Simulation summary

When Nb₄S₄V in C2/m is calculated with PBEsol, the density is 6.28 g/cm³, the energy above competing phases is 22 meV/atom and the states at Fermi level is 0.57 per eV per atom.
We ran r2SCAN+U on CuLiO₂ in P2₁/m and found that its formation energy is -1.24 eV/atom.